TiN(111) terminated by a full O overlayer where the next N plane would sit, with one H per three O, ethanol adsorbed, 0.93 nm² of surface per supercell
functional: RPBE//r2SCAN+rVV10
remark: not checked against measurements
molecular adsorption energy (negative if bound): -0.16 eV

bare W(110), diethyl sulfide adsorbed, 1.13 nm² cell
functional: RPBE//r2SCAN+rVV10
remark: not checked against measurements
molecular adsorption energy (negative if bound): -1.01 eV